Calculated properties

Crystal & Symmetry & System & Functional & Result & experimental value \\
\hline
Sn(TeO3)2 & Pa-3 & - & r2SCAN & E$_{f}$ -1.3 eV/atom & - \\
V (vanadium) & Im-3m & (211)-oriented surface & r2SCAN & γ$_{surf}$ 3.0 J/m2 & V (bcc, Im-3m): mean surface energy 2.5 J/m² \\